Simulation summary

At the HISS level, a (0 1 0)-oriented RbK4F5 surface (space group C2/m) (7.6 Å film) shows a computed minimum vertical band gap of 7.228 eV. According to PBEsol+D3, a (0 0 1)-oriented K4InBr5 surface (space group I4/m) (6.5 Å film) has a computed minimum vertical band gap of 3.761 eV. According to hybrid DFT (HSE06), a (1 1 0)-oriented MgLa2O4 surface (space group Cmce) (5.0 Å film) has a computed minimum vertical band gap of 4.090 eV. At the HISS level, a sheet of HfSn2Se6 (space group R-3) (1 layer) shows a computed minimum vertical band gap of 1.726 eV. According to hybrid DFT (HSE06), a (11-20)-oriented Ca2LuSbO6 surface (space group R-3) (11.4 Å film) has a computed minimum vertical band gap of 3.987 eV. At the hybrid DFT (HSE06) level, a (0 1 0)-oriented Mg2Nb2O7 surface (space group C2/m) (4.4 Å film) shows a computed minimum vertical band gap of 5.291 eV. According to rev-vdW-DF2, a sheet of Ga2SeS (space group R3m) (2 layers) has a computed minimum vertical band gap of 1.650 eV. According to hybrid DFT (HSE06), the (11-20) surface of HgZn3S3Se (space group R3m) (5.9 Å film) has a computed minimum vertical band gap of 2.727 eV. According to TASK, Ra2ZrO4 (space group I4/mmm) has a computed minimum vertical band gap of 4.405 eV. According to evGW0@r2SCAN, Ba2SeTe (space group Pmmn) has a computed minimum vertical band gap of 2.946 eV. According to TASK, Cs2TeCl4Br2 (space group I4/mmm) has a computed minimum vertical band gap of 3.447 eV. According to DFT-PBEsol, a (11-20)-oriented Ca3N2 surface (space group P-3m1) (9.6 Å film) has a computed minimum vertical band gap of 0.702 eV. Measurements on bulk Ca3N2 (α, anti-bixbyite, Ia-3) find a band gap of 1.55 eV. According to HSEsol, a (1 0 0)-oriented RbSnCl3 surface (space group P2_1/m) (5.5 Å film) has a computed minimum vertical band gap of 4.577 eV. At the HSEsol level, a (11-20)-oriented Cd4HgSe5 surface (space group R3m) (8.6 Å film) shows a computed minimum vertical band gap of 1.905 eV. According to hybrid DFT (HSE06), a (0 1 0)-oriented In3BiSe surface (space group P2_1/m) (8.9 Å film) has a computed minimum vertical band gap of 0.555 eV. According to hybrid DFT (HSE06), CdTe (space group Pmmn) has a computed minimum vertical band gap of 1.562 eV. Experimentally, CdTe (F-43m) has a band gap of 1.45 eV (298 K). According to DFT-PBEsol, K2SrCd2O4 (space group C2/m) has a computed minimum vertical band gap of 1.449 eV. At the DFT (LDA) level, MgCdTe2 (space group R3m) shows a computed minimum vertical band gap of 1.123 eV. According to DFT-PBEsol, a (0 1 0)-oriented HgZn3Te4 surface (space group Cm) (10.9 Å film) has a computed minimum vertical band gap of 1.250 eV. According to hybrid DFT (HSE06), a (11-20) film of KZnP (about 10 Å thick (on the ordered crystal's own axes), with Na for the outermost K) has a computed minimum vertical band gap of 1.925 eV. According to hybrid DFT (HSE06), BeH2 (space group I-42d) has a computed minimum vertical band gap of 7.085 eV. According to DFT (LDA), a (11-20)-oriented InAl3As3Sb surface (space group P3m1) (10.4 Å film) has a computed minimum vertical band gap of 1.177 eV. At the DFT-PBEsol level, TiGeO4 (space group I-4m2) shows a computed minimum vertical band gap of 2.665 eV. According to r2SCAN+D4, a (11-20)-oriented CsBiSTe surface (space group R3m) (13.0 Å film) has a computed minimum vertical band gap of 1.946 eV.